Simulation summary

With GGA-PBE, we obtain for ScMnCo (space group Amm2) (+2% biaxial strain in the (100) plane, other dimensions held) (remark: doubtful) an electronic density of states near the Fermi level (within about 0.4 eV) of 1.126 states/eV per atom, a degree of spin polarisation around EF of -8.95 %, a maximum atom-resolved spin moment of 2.396 μ_B, an E_strain of 11.43 meV/atom and a ⟨σ∥⟩ (tension positive) of 2.740 GPa.